Simulation summary

A Zn atom (bonded to 4 O; 2.45 Å from the defect) at interstitial H (charge -1; as a hydroxyl; nearest metals Ga at 2.4 Å, Zn at 2.5 Å, Zn at 2.5 Å, In at 2.6 Å and In at 3.1 Å) in amorphous InGaZnO4 of low density (5.24 g/cm³) was studied in r2SCAN meta-GGA (remark: such values missed their lab check; a learned potential made the glass; metals trap two of the electrons, and in HSE06 such forms are almost never as stable as charge +1; includes a lasting rearrangement of the glass), where its quadrupole coupling C_Q of ⁶⁷Zn equals 27.7 MHz and its field-gradient asymmetry η equals 0.28.

Within r2SCAN meta-GGA, a Zn atom (bonded to 4 O at 1.93 to 2.10 Å) in amorphous indium-zinc oxide (1:5 In:Zn) (quenched structure 2, no defects) (remark: such values missed their lab check; a learned potential made the glass; the sign means little, as η is near 1) is found to have a quadrupole coupling C_Q of ⁶⁷Zn of -16.5 MHz and a field-gradient asymmetry η of 0.90.

A Zn atom (bonded to 3 O; to 4 O without the defect; 1.75 Å from the defect) at an O vacancy (charge 0; the missing O was bonded to 1 In and 2 Zn; nearest metals Zn at 1.6 Å, Zn at 1.7 Å, In at 1.9 Å, Zn at 3.0 Å and Zn at 3.0 Å) in amorphous mixed oxide of indium, gallium and zinc in the atomic proportions 1:3:6 was studied in r2SCAN meta-GGA (remark: such values missed their lab check; a learned potential made the glass; the sign means little, as η is near 1), where its quadrupole coupling C_Q of ⁶⁷Zn equals 14.2 MHz and its field-gradient asymmetry η equals 0.97.

Within LAK on r2SCAN geometries, a Zn atom (bonded to 4 O; 3.35 Å from the defect) (the lower in coupling of 2 such) at an O vacancy (charge +2; the missing O was bonded to 1 In and 3 Zn; nearest metals Zn at 1.7 Å, In at 2.0 Å, Zn at 2.6 Å, Zn at 3.1 Å and Zn at 3.2 Å) in amorphous indium-zinc oxide (1:3 In:Zn) (remark: such values missed their lab check; a learned potential made the glass) is found to have a quadrupole coupling C_Q of ⁶⁷Zn of 16.1 MHz.

Within r2SCAN with semicore states, a Zn atom (bonded to 4 O at 1.95 to 2.16 Å) in amorphous indium-zinc oxide (1:1 In:Zn) (quenched structure 3, no defects) (remark: such values missed their lab check; a learned potential made the glass) is found to have a quadrupole coupling C_Q of ⁶⁷Zn of 53.3 MHz.

Within HSE06 on r2SCAN geometries, a Zn atom (bonded to 4 O; 3.64 Å from the defect) at interstitial H (charge +1; as a hydroxyl; nearest metals Zn at 2.6 Å, Zn at 2.6 Å, In at 2.6 Å, Zn at 2.8 Å and Zn at 2.8 Å) in amorphous mixed oxide of indium, gallium and zinc in the atomic proportions 5:1:6 (remark: such values missed their lab check; a learned potential made the glass; includes a lasting rearrangement of the glass) is found to have a quadrupole coupling C_Q of ⁶⁷Zn of 20.8 MHz.

A Zn atom (with a share of the trapped electrons; neighbours O at 1.96, 1.99 and 2.48 Å; nearest metal Zn at 2.40 Å; 1.63 Å from the defect) at an O vacancy (charge 0; the missing O was bonded to 1 In, 1 Ga and 2 Zn; nearest metals Zn at 1.6 Å, Zn at 1.7 Å, In at 2.1 Å, Ga at 2.9 Å and Ga at 3.7 Å) in amorphous mixed oxide of indium, gallium and zinc in the atomic proportions 1:1:2 was studied in r2SCAN meta-GGA (remark: such values missed their lab check; a learned potential made the glass; includes a lasting rearrangement of the glass), where its quadrupole coupling C_Q of ⁶⁷Zn equals 36.8 MHz and its field-gradient asymmetry η equals 0.18.

A Zn atom (bonded to 4 O; 3.64 Å from the defect) at interstitial H (charge -1; as H on metal; nearest metals Zn at 1.6 Å, Zn at 1.7 Å, Zn at 2.2 Å, Zn at 2.8 Å and Zn at 3.2 Å) in amorphous Ga-Zn oxide (Ga:Zn = 1:5) was studied in r2SCAN meta-GGA (remark: such values missed their lab check; a learned potential made the glass; usually not the lowest form at this charge; includes a lasting rearrangement of the glass), where its quadrupole coupling C_Q of ⁶⁷Zn equals -13.1 MHz and its field-gradient asymmetry η equals 0.42.

Within HSE06 on r2SCAN geometries, a Zn atom (bonded to 4 O; 3.98 Å from the defect) at interstitial H (charge -1; as H on metal; nearest metals Ga at 1.7 Å, Ga at 1.7 Å, Ga at 2.8 Å, Ga at 3.1 Å and Zn at 3.3 Å) in amorphous mixed oxide of indium, gallium and zinc in the atomic proportions 2:1:1 (remark: such values missed their lab check; a learned potential made the glass; usually not the lowest form at this charge) is found to have a quadrupole coupling C_Q of ⁶⁷Zn of 26.7 MHz.

A Zn atom (bonded to 4 O; 3.49 Å from the defect) at interstitial H (charge +1; as a hydroxyl; nearest metals Zn at 2.5 Å, Zn at 2.5 Å, In at 2.5 Å, Ga at 2.8 Å and Ga at 2.8 Å) in amorphous mixed oxide of indium, gallium and zinc in the atomic proportions 4:2:3 was studied in LAK on r2SCAN geometries (remark: such values missed their lab check; a learned potential made the glass), where its quadrupole coupling C_Q of ⁶⁷Zn equals 23.5 MHz.

A Zn atom (bonded to 4 O; 2.27 Å from the defect) at interstitial H (charge -1; as H on metal; nearest metals Zn at 1.5 Å, Zn at 1.9 Å, Zn at 2.3 Å, In at 2.7 Å and Zn at 3.3 Å) in amorphous mixed oxide of indium, gallium and zinc in the atomic proportions 2:1:2 was studied in r2SCAN meta-GGA (remark: such values missed their lab check; a learned potential made the glass; usually not the lowest form at this charge; includes a lasting rearrangement of the glass), where its quadrupole coupling C_Q of ⁶⁷Zn equals 24.7 MHz and its field-gradient asymmetry η equals 0.48.

A Zn atom (bonded to 4 O; 2.27 Å from the defect) at an O vacancy holding two H (charge +2; as one H on metal and a hydroxyl; the missing O was bonded to 1 Ga and 2 Zn; nearest metals Ga at 1.8 Å, Zn at 1.9 Å, Zn at 2.9 Å, Ga at 3.3 Å and Zn at 3.4 Å) in amorphous mixed oxide of indium, gallium and zinc in the atomic proportions 1:1:4 was studied in r2SCAN meta-GGA (remark: such values missed their lab check; a learned potential made the glass; the sign means little, as η is near 1), where its quadrupole coupling C_Q of ⁶⁷Zn equals 23.9 MHz and its field-gradient asymmetry η equals 0.99.